rVV10 predicts that tetragonal FeRh<sub>4</sub>Sn<sub>2</sub>Zn (No. 123) (remark: not the ground state) has a volume of 15.7 Å3/atom. PET-OMat-S (machine-learned potential) predicts that monoclinic Si<sub>3</sub>Ti<sub>2</sub>Zr<sub>2</sub> (No. 12) has a volume of 17.0 Å3/atom.